With DFT (PBEsol), we obtain for an isolated sheet of H2 O2 Zn1 (remark: doubtful) an orientationally averaged effective hole mass (harmonic average) of 1.247 m_0. Calculations on Al1 As2 Ga5 P4 in #156 (-1.6% [11-20] uniaxial strain) with DFT (PBEsol) (remark: doubtful: the gap is so narrow that the bands may be inverted) yield an orientationally averaged effective hole mass (harmonic average) of 0.188 m_0.